Computed values

crystal & method & DOS within ~0.2 eV of E_F [states/eV per atom] \\
\hline
hcp Ru & DFT-PBE & 0.838 \\